Calculated properties

compound; system; theory; remark; result
wurtzite Al0.75Sc0.25N with Gd on 16.7% of the cation sites; stress-free, one quasi-random Al28Sc12Gd8N48 cell, uniform polarization reversal through the layered hexagonal structure; HSE06 on r2SCAN+rVV10 geometries; not checked against measurements; switching barrier 139.2 meV per formula unit
Ce-doped polar orthorhombic HfO2 (Pca2₁) with Ce on 6.25% of cation sites; (111) film, +1% biaxial strain, Hf30Ce2O64 SQS cell, homogeneous polarization switching via Pbcm with O crossing the cation planes; r2SCAN; not checked against measurements; "switching barrier 184.4 meV per formula unit; energy of the reversed state relative to the start, with the dopants left in place -3.1 meV per formula unit; spontaneous polarization (half the charge switched along c) 72.2 μC/cm²"
wurtzite GaN alloyed with Zn and Ta at 4.17% and 2.08% of the cation sites, respectively; fully relaxed, one Ga45Zn2TaN48 SQS, uniform switching through the layered hexagonal (P6_3/mmc) structure; HSE06 on r2SCAN+rVV10 geometries; not checked against measurements; switching barrier 443.7 meV per formula unit
polar orthorhombic ZrO2 (space group 29) with cation-site Mg at 3.12% and compensating O vacancies on 1.56% of the O sublattice; Zr31MgO63 SQS (one configuration), (111) film strained biaxially by +2%, collective polarization reversal, o-t-o path; HSE06 on r2SCAN+rVV10 geometries; not checked against measurements; switching barrier 19.8 meV per formula unit
O-deficient orthorhombic Pca2_1 HfO2 with uncompensated vacancies on 1.56% of the O sites; zero stress, Hf32O63 supercell, homogeneous switching with the polar and spacer layers exchanging roles; PBEsol; "not checked against measurements; another path to the same state is lower"; switching barrier 102.3 meV per formula unit
wurtzite AlN; (0001) film at -1% biaxial strain, uniform polarization reversal through the layered hexagonal structure; LDA; not checked against measurements; switching barrier 490.9 meV per formula unit
polar orthorhombic (Pca21) ZrO2 with Sr on 3.12% of the cation sites and compensating vacancies on 1.56% of the O sites; (111) film at -3% biaxial strain, one quasi-random Zr31SrO63 cell, uniform polarization reversal with oxygen crossing the cation planes, through Pbcm; HSE06 on r2SCAN+rVV10 geometries; not checked against measurements; switching barrier 130.8 meV per formula unit
Y,Ge-codoped polar orthorhombic (Pca2_1) ZrO2 with Y on 6.25% and Ge on 3.12% of the cation sites and compensating vacancies on 1.56% of the O sites; stress-free, single Zr29Y2GeO63 special quasirandom structure, lowest-barrier path found without constraints for polarization reversal in 32 formula units; LDA; not checked against measurements; switching barrier 27.4 meV per formula unit
polar orthorhombic (Pca21) HfO2 with In on 6.25% of the cation sites and Nb on 6.25% of the cation sites; stress-free, one quasi-random Hf28In2Nb2O64 cell, uniform polarization reversal through the tetragonal structure; r2SCAN+rVV10; "not checked against measurements; the tetragonal structure is distorted"; "switching barrier 76.2 meV per formula unit; energy of the reversed state relative to the start, with the dopants left in place -1.2 meV per formula unit; spontaneous polarization (half the charge switched along c) 54.1 μC/cm²"
polar orthorhombic (Pca21) HfO2 with Mg on 3.12% of the cation sites and compensating vacancies on 1.56% of the O sites; (001) film at -1% biaxial strain, one quasi-random Hf31MgO63 cell, uniform polarization reversal with the polar and spacer layers swapping roles; r2SCAN; not checked against measurements; "switching barrier 78.1 meV per formula unit; energy of the reversed state relative to the start, with the dopants left in place 20.8 meV per formula unit; spontaneous polarization (half the charge switched along c) 52.4 μC/cm²"
wurtzite AlN doped with In (8.33% of all cation sites), with the dopants filling adjacent c-planes in sequence; σ = 0, Al44In4N48 cell, lowest unconstrained +P → −P path found for 48 f.u.; LDA; not checked against measurements; switching barrier 97.6 meV per formula unit
Sn-doped polar orthorhombic ZrO2 (Pca2₁) with Sn on 18.8% of cation sites; stress-free, single Zr26Sn6O64 special quasirandom structure, lowest-barrier path found without constraints for polarization reversal in 32 formula units; HSE06 on r2SCAN+rVV10 geometries; not checked against measurements; switching barrier 23.1 meV per formula unit
Ce-doped polar orthorhombic HfO2 (Pca2₁) with Ce on 6.25% of cation sites; σ = 0, Hf30Ce2O64 SQS (one configuration), homogeneous P reversal through P4_2/nmc; r2SCAN; not checked against measurements; "switching barrier 72.1 meV per formula unit; energy of the reversed state relative to the start, with the dopants left in place 3.2 meV per formula unit; spontaneous polarization (half the charge switched along c) 49.7 μC/cm²"
wurtzite AlN alloyed with Mg and Ta at 25% and 12.5% of the cation sites, respectively; (0001) film, +2% biaxial strain, Al30Mg12Ta6N48 SQS cell, homogeneous polarization switching via the h-BN-like structure; LDA; not checked against measurements; "switching barrier 68.7 meV per formula unit; energy of the reversed state relative to the start, with the dopants left in place -1.1 meV per formula unit; spontaneous polarization (half the charge switched along c) 107.6 μC/cm²"
polar orthorhombic Hf0.5Zr0.5O2 (space group 29) with cation-site Ca at 3.12% and compensating O vacancies on 1.56% of the O sublattice; (001)-oriented film at +1% biaxial strain, single Zr16Hf15CaO63 special quasirandom structure, lowest unconstrained polarization-switching path found for 32 formula units; r2SCAN; "not checked against measurements; the path passes a structure below both polar states"; switching barrier 21.3 meV per formula unit
polar orthorhombic (Pca21) ZrO2 with Gd on 6.25% of the cation sites and compensating vacancies on 1.56% of the O sites; (001) film at -1% biaxial strain, one quasi-random Zr30Gd2O63 cell, uniform polarization reversal with the polar and spacer layers swapping roles; HSE06 on r2SCAN+rVV10 geometries; not checked against measurements; switching barrier 22.7 meV per formula unit
Sn-doped polar orthorhombic HfO2 (Pca2₁) with Sn on 12.5% of cation sites; no applied stress, Hf28Sn4O64 quasirandom supercell (one configuration), homogeneous reversal via polar-spacer layer interchange; LDA; not checked against measurements; "switching barrier 88.5 meV per formula unit; energy of the reversed state relative to the start, with the dopants left in place 1.1 meV per formula unit; spontaneous polarization (half the charge switched along c) 53.9 μC/cm²"
Zr-doped polar orthorhombic HfO2 (Pca2₁) with Zr on 50% of cation sites; σ = 0, Hf16Zr16O64 SQS (one configuration), homogeneous P reversal through P4_2/nmc; r2SCAN+rVV10; not checked against measurements; "switching barrier 62.2 meV per formula unit; energy of the reversed state relative to the start, with the dopants left in place -0.1 meV per formula unit; spontaneous polarization (half the charge switched along c) 53.8 μC/cm²"
wurtzite Al0.75Sc0.25N with Ge on 6.25% of the cation sites and compensating vacancies on 2.08% of the cation sites; stress-free, one quasi-random Al32Sc12Ge3N48 cell, uniform polarization reversal through the layered hexagonal structure; r2SCAN+rVV10; not checked against measurements; "switching barrier 138.3 meV per formula unit; energy of the reversed state relative to the start, with the dopants left in place 4.8 meV per formula unit; spontaneous polarization (half the charge switched along c) 116.1 μC/cm²"
wurtzite AlN with In on 16.7% of the cation sites; (0001) film at 0% biaxial strain, one quasi-random Al40In8N48 cell, lowest unconstrained path found for polarization reversal in 48 formula units; LDA; not checked against measurements; switching barrier 104.0 meV per formula unit
C-doped polar orthorhombic Hf0.5Zr0.5O2 (Pca2₁) with C on 3.12% of cation sites; σ = 0, Zr16Hf15CO64 SQS (one configuration), homogeneous P reversal through P4_2/nmc; r2SCAN; "not checked against measurements; the tetragonal structure is distorted"; "switching barrier 89.0 meV per formula unit; energy of the reversed state relative to the start, with the dopants left in place -0.1 meV per formula unit; spontaneous polarization (half the charge switched along c) 49.8 μC/cm²"
polar orthorhombic HfO2 (space group 29) with cation-site In at 12.5% and compensating O vacancies on 3.12% of the O sublattice; no applied stress, Hf28In4O62 quasirandom supercell (one configuration), homogeneous reversal via polar-spacer layer interchange; r2SCAN; not checked against measurements; "switching barrier 67.4 meV per formula unit; energy of the reversed state relative to the start, with the dopants left in place 23.3 meV per formula unit; spontaneous polarization (half the charge switched along c) 43.2 μC/cm²"
polar orthorhombic (Pca21) HfO2 with Ca on 3.12% of the cation sites and compensating vacancies on 1.56% of the O sites; (111) film at -1% biaxial strain, one quasi-random Hf31CaO63 cell, uniform polarization reversal through the tetragonal structure; PBEsol; not checked against measurements; "switching barrier 64.7 meV per formula unit; energy of the reversed state relative to the start, with the dopants left in place 18.5 meV per formula unit; spontaneous polarization (half the charge switched along c) 51.6 μC/cm²"
polar orthorhombic (Pca21) Hf0.5Zr0.5O2 with Sc on 6.25% of the cation sites and compensating vacancies on 1.56% of the O sites; (111) film at +3% biaxial strain, one quasi-random Hf15Zr15Sc2O63 cell, uniform polarization reversal with the polar and spacer layers swapping roles; r2SCAN+rVV10; "not checked against measurements; the band's highest image may be no saddle"; switching barrier 62.5 meV per formula unit
Gd,Si-codoped polar orthorhombic (Pca2_1) ZrO2 with Gd on 6.25% and Si on 3.12% of the cation sites and compensating vacancies on 1.56% of the O sites; stress-free, single Zr29Gd2SiO63 special quasirandom structure, lowest-barrier path found without constraints for polarization reversal in 32 formula units; r2SCAN+rVV10; "not checked against measurements; its saddle is one of uniform reversal"; switching barrier 35.9 meV per formula unit
Ge-doped polar orthorhombic Hf0.5Zr0.5O2 (Pca2₁) with Ge on 6.25% of cation sites; ε = +2% (biaxial), (111) film, Hf15Zr15Ge2O64 SQS supercell, uniform P reversal, spacer and polar layers trading places; r2SCAN; "not checked against measurements; another path to the same state is lower"; switching barrier 14.8 meV per formula unit
B-doped wurtzite GaN with B on 8.33% of cation sites; (0001)-oriented film at +3% biaxial strain, single Ga44B4N48 special quasirandom structure, lowest unconstrained polarization-switching path found for 48 formula units; r2SCAN+rVV10; not checked against measurements; switching barrier 99.6 meV per formula unit
Sr-doped wurtzite Zn0.67Mg0.33O with Sr on 8.33% of cation sites; stress-free, single Zn28Mg16Sr4O48 special quasirandom structure, lowest-barrier path found without constraints for polarization reversal in 48 formula units; r2SCAN+rVV10; not checked against measurements; switching barrier 49.5 meV per formula unit
wurtzite ZnO with Li on 4.17% of the cation sites and In on 4.17% of the cation sites; stress-free, one quasi-random Zn44Li2In2O48 cell, lowest unconstrained path found for polarization reversal in 48 formula units; r2SCAN; not checked against measurements; switching barrier 56.4 meV per formula unit
polar orthorhombic Hf0.5Zr0.5O2 (space group 29) with cation-site Yb at 12.5% and compensating O vacancies on 3.12% of the O sublattice; no applied stress, Hf14Zr14Yb4O62 quasirandom supercell (one configuration), homogeneous reversal via polar-spacer layer interchange; r2SCAN+rVV10; not checked against measurements; "switching barrier 39.7 meV per formula unit; energy of the reversed state relative to the start, with the dopants left in place 37.4 meV per formula unit; spontaneous polarization (half the charge switched along c) 41.1 μC/cm²"
Sc-doped wurtzite GaN with Sc on 50% of cation sites; (0001)-oriented film at -2% biaxial strain, single Ga24Sc24N48 special quasirandom structure, lowest unconstrained polarization-switching path found for 48 formula units; r2SCAN+rVV10; not checked against measurements; switching barrier 78.6 meV per formula unit
wurtzite Al0.75Sc0.25N with Hf on 6.25% of the cation sites and compensating vacancies on 2.08% of the cation sites; stress-free, one quasi-random Al32Sc12Hf3N48 cell, uniform polarization reversal through the layered hexagonal structure; HSE06 on r2SCAN+rVV10 geometries; not checked against measurements; switching barrier 82.8 meV per formula unit